Simulation summary

| crystal | symmetry | system | functional | remark | result |
|---|---|---|---|---|---|
| the gas-phase dissociative electron attachment e⁻ + Rh(Me-amd)2 → Rh(Me-amd)⁻ + Me-amd | - | Me-amd: N,N'-dimethylacetamidinato | r²SCAN-D4//ωB97X-D3(BJ) | not checked against measurements; a ground state's spin is unsure | 0 K thermochemical limit for the reaction 3.61 eV |
| interstitial H in amorphous InGaZnO₄ (cooling rate of 3 × 10¹² K/s) | - | S6 (168-atom structural model) | r²SCAN | a learned potential made the glass; not checked against measurements; the RPA puts such levels lower in energy; the trap may ionise in a larger cell | E_CBM − ε(+1/-1), each charge state in its own ground-state site -0.90 eV |
| bare monoclinic HfO2(001) | - | C atom (bonded to O and 2 C, and to O of the surface) of intact adsorbed acetylacetone (enol), coverage 0.95 per nm² | r²SCAN on r²SCAN+rVV10 geometries | the surface is metastable, as it has a lower form; at best metastable, as a reacted form is lower; a bond of the surface opens | Bader atomic charge q(C) in the electronic ground state 0.93 e; atoms-in-molecules (AIM) charge on C with the core vacancy present and its charge counted -0.16 e; core-hole-induced increase in the adsorbate's Bader electron count (overestimates CT) 0.61 |
| amorphous silicon oxycarbide with 9% C and no H (modelled as Si42C10O64) | - | one He atom, at one cell's bottleneck, in a ring of 10 Si, 1 C and 9 O atoms, centred 2.34 Å from the nearest atom of the undisturbed glass, closest contact He to O 2.38 Å | PBE0-D3(BJ) on r²SCAN+rVV10 geometries | not checked against measurements; the glass is a bond-switching model | permeation energy barrier ΔE_perm (top of the easiest pathway through the glass, with the free gas as zero) 0.10 eV; bottleneck energy of the easiest diffusion path through the glass, relative to the most stable site 0.15 eV |
| gas-phase reaction BH2(nPr) → BH3 + propene | - | - | ωB97M-V | this method missed its lab check; the saddle lies below the separated products | enthalpy of activation at 298 K (one step) 77.2 kJ/mol; one-step activation free energy at 298 K and 1 bar 82 kJ/mol; one-step activation free energy at 500 K and 1 bar 85 kJ/mol; one-step activation free energy at 700 K and 1 bar 89 kJ/mol; entropy of activation at 298 K and 1 bar (one step) -16 J/(mol K) |
| amorphous 4:2:3 indium-gallium-zinc oxide | - | O atom (bonded to 2 In and 1 Ga; 3.04 Å from the defect) at interstitial H (charge -1; as H on metal; nearest metals In at 1.9 Å, In at 2.1 Å, In at 3.0 Å, Zn at 3.3 Å and Ga at 3.6 Å) | LAK on r²SCAN geometries | such values missed their lab check; a learned potential made the glass; usually not the lowest form at this charge; the sign means little, as η is near 1 | nuclear quadrupole coupling constant C_Q of ¹⁷O 5.09 MHz |
| C/IrSi(011) (Si-terminated surface) | - | axes b < a < c, 1.3 C atoms/nm², most stable site | rev-vdW-DF2 | - | C z-coordinate relative to the top atoms of the clean slab (positive towards vacuum) 0.75 Å; shortest C–Si distance 1.85 Å; shortest C–Ir distance 2.19 Å; Bader effective charge of C -1.51 e |
| gas-phase SnH₃⁺ production via e⁻ + SnH₃(NiPr₂) → SnH₃⁺ + NiPr₂ + 2e⁻ | - | - | B2GP-PLYP-D3(BJ)//ωB97X-D3(BJ) | not checked against measurements | 0 K thermochemical limit for the reaction 10.13 eV |
| cubic boron arsenide | - | vacancy on the As sublattice, 1E20 defects/cc, defect charge +1, free-carrier scattering off | PBEsol (partly with r²SCAN force constants) + T-matrix and Boltzmann transport | the same calculation in r2SCAN missed its lab check on dopants that give free carriers; from a small supercell, whose images affect the defect strongly; a lower structure may have been missed; this charge state may not be the stable one | κ_ph at T = 200 K 125 W/(m K); κ_ph at T = 400 K 77.3 W/(m K); κ_ph at T = 600 K 61.4 W/(m K) |
| the gas-phase dissociative electron attachment e⁻ + AlMe2(GeH3) → AlMe2 + GeH3⁻ | - | - | PBE0-D3(BJ)//ωB97X-D3(BJ) | not checked against measurements | 0 K thermochemical limit for the reaction 1.33 eV |
| bond scission in adsorbed cyclo[CH₂CH₂CHCHCH] yielding CpH(ads) and H(ads) on IrAl(110) with a terminating layer of Al and Ir | - | - | harmonic transition-state theory on optB88-vdW//rev-vdW-DF2 | the same calculation in rev-vdW-DF2 missed its lab check on barriers | log10(k_f/s⁻¹) at 200 °C 8.1; log10(k_f/s⁻¹) at 300 °C 9.1; log10(k_f/s⁻¹) at 400 °C 9.8; log10(k_rev/s⁻¹) at 300 °C, per site at unit coverages 3.5 |
| rutile tin dioxide | - | interstitial Co atom (Coᵢ), at the chemical-potential limit giving the lowest formation energy, Δμ(Co) = 0 eV (elemental reference) | r²SCAN with HSE06 band edges | a lower state may be missing; not converged with the cell's size; an unsure finite-size correction; not checked against measurements | defect formation energy at the valence band maximum (q = +4) -4.64 eV |
| W–Pb pair (neutral atoms, isolated) | - | most stable electronic state found | scalar-relativistic r²SCAN | - | excitation energy from the lowest to the next electron configuration found at 2.4 Å 0.37 eV; excitation energy from the lowest to the next electron configuration found at 2.6 Å 0.61 eV |
| gas-phase reaction [Mg(SMe)2]2 → 2 Mg(SMe)2 | - | - | ωB97M-V//PBE0-D3(BJ) | not checked against measurements | 298 K dissociation enthalpy 210.2 kJ/mol; Gibbs free energy of reaction at 298 K and 1 bar 148 kJ/mol; Gibbs free energy of reaction at 500 K and 1 bar 107 kJ/mol; Gibbs free energy of reaction at 700 K and 1 bar 69 kJ/mol |
| Ni (nickel) | Fm-3m, #225 | Cd impurity on the (111) surface, unreconstructed vicinal (557), A-type steps, 12.0 Å terraces, Cd adatom attached to the step, one per 7.3 Å of step length | GGA-PBEsol | - | Δz above the unrelaxed step-edge atoms 0.21 Å; lateral offset from the unrelaxed step edge toward the lower terrace 2.25 Å; minimum Cd-Ni distance 2.59 Å |
| the gas-phase reaction Zr(N(CH3)2)4 + HOSiH2OSiH2OH → Zr(OSiH2OSiH2OH)(N(CH3)2)3 + HN(CH3)2 | - | path: proton relay through the neighboring OH; second reactant: a molecular model of a pair of neighbouring silanols; surface modeled: silica | transition-state theory with Eckart tunneling on ωB97M-V//ωB97X-D3(BJ) | not checked against measurements; the direct proton transfer may be lower; overstated, as the saddle lies below the reactants | log₁₀ of the second-order rate constant (cm³ molecule⁻¹ s⁻¹) in the infinite-pressure limit at 100 °C -9.7; log₁₀ of the second-order rate constant (cm³ molecule⁻¹ s⁻¹) in the infinite-pressure limit at 200 °C -10.7; log₁₀ of the second-order rate constant (cm³ molecule⁻¹ s⁻¹) in the infinite-pressure limit at 300 °C -11.8; log₁₀ of the second-order rate constant (cm³ molecule⁻¹ s⁻¹) in the infinite-pressure limit at 400 °C -12.6 |